DFT results

Within HSE06 on r2SCAN geometries, an O atom (bonded to 1 In and 2 Zn; 3.70 Å from the defect) at an O vacancy (charge 0; the missing O was bonded to 1 In and 3 Zn; nearest metals Zn at 1.8 Å, In at 1.9 Å, Zn at 2.3 Å and Zn at 2.7 Å) in low-density amorphous InGaZnO4 (5.24 g/cm³) (remark: such values missed their lab check; a learned potential made the glass; the sign means little, as η is near 1) is found to have an electric quadrupole coupling constant C_Q of the O-17 nucleus of 4.55 MHz.